DFT results

Formula, Space group, System, Theory, Remark, Result
stannite Cu2CdSnSe4, I-42m, electrons, r2SCAN with spin–orbit coupling, "The undoped crystal's own electrons and holes change the coefficient by 10 μV/K or more up to 10¹⁸ per cm³ at 300 K, up to 10¹⁹ at 600 K and up to 10¹⁹ at 900 K, and the second set's often at heavier doping and lower temperature too. Those values hang on the gap, and on giving electrons and holes the same relaxation time. r2SCAN can close a real gap", S at carrier concentration 1e+18 cm⁻³ and T = 600 K -58 uV/K; S at carrier concentration 1e+19 cm⁻³ and T = 600 K -85 uV/K; S at carrier concentration 1e+20 cm⁻³ and T = 600 K -79 uV/K
PbS, Pnma, electrons, HSE06 with spin–orbit coupling, -, S at carrier concentration 1e+18 cm⁻³ and T = 600 K -560 uV/K; S at carrier concentration 1e+19 cm⁻³ and T = 600 K -365 uV/K; S at carrier concentration 1e+20 cm⁻³ and T = 600 K -190 uV/K; S at carrier concentration 1e+21 cm⁻³ and T = 600 K -95 uV/K
Li4P2S6, "P-3m1, no. 164", free holes, HSE06 with spin–orbit coupling, -, S at carrier concentration 1e+18 cm⁻³ and T = 600 K 618 uV/K; S at carrier concentration 1e+19 cm⁻³ and T = 600 K 420 uV/K; S at carrier concentration 1e+20 cm⁻³ and T = 600 K 228 uV/K; S at carrier concentration 1e+21 cm⁻³ and T = 600 K 72 uV/K
WGe2, "I4/mmm, no. 139", free holes, r2SCAN with spin–orbit coupling, "The undoped crystal's own electrons and holes change the coefficient by 10 μV/K or more up to 10²¹ per cm³ at 300 K, up to 10²¹ at 600 K and up to 10²¹ at 900 K, and the second set's often at heavier doping and lower temperature too. Those values, of which some even have their sign reversed, hang on the overlap, and on giving electrons and holes the same relaxation time. HSE06 gives these bands no gap", S at carrier concentration 1e+18 cm⁻³ and T = 600 K -13 uV/K; S at carrier concentration 1e+19 cm⁻³ and T = 600 K -12 uV/K; S at carrier concentration 1e+20 cm⁻³ and T = 600 K -10 uV/K; S at carrier concentration 1e+21 cm⁻³ and T = 600 K 8 uV/K
Ba2HfO4, I4/mmm, electrons, HSE06 with spin–orbit coupling, -, S at carrier concentration 1e+18 cm⁻³ and T = 600 K -523 uV/K; S at carrier concentration 1e+19 cm⁻³ and T = 600 K -328 uV/K; S at carrier concentration 1e+20 cm⁻³ and T = 600 K -165 uV/K; S at carrier concentration 1e+21 cm⁻³ and T = 600 K -87 uV/K
Ba2UO2(PO4)2, "P-1, no. 2", free holes, r2SCAN with spin–orbit coupling, "The holes are so heavy that they may hop rather than move in bands, which the calculation assumes", S at carrier concentration 1e+18 cm⁻³ and T = 600 K 746 uV/K; S at carrier concentration 1e+19 cm⁻³ and T = 600 K 548 uV/K; S at carrier concentration 1e+20 cm⁻³ and T = 600 K 349 uV/K; S at carrier concentration 1e+21 cm⁻³ and T = 600 K 144 uV/K
PdB2O4, I-42d, holes, HSE06 with spin–orbit coupling, -, S at carrier concentration 1e+18 cm⁻³ and T = 600 K 744 uV/K; S at carrier concentration 1e+19 cm⁻³ and T = 600 K 545 uV/K; S at carrier concentration 1e+20 cm⁻³ and T = 600 K 347 uV/K; S at carrier concentration 1e+21 cm⁻³ and T = 600 K 149 uV/K
Ag3BO3, "R-3c, no. 167", free holes, HSE06 with spin–orbit coupling, -, S at carrier concentration 1e+18 cm⁻³ and T = 600 K 771 uV/K; S at carrier concentration 1e+19 cm⁻³ and T = 600 K 572 uV/K; S at carrier concentration 1e+20 cm⁻³ and T = 600 K 374 uV/K; S at carrier concentration 1e+21 cm⁻³ and T = 600 K 175 uV/K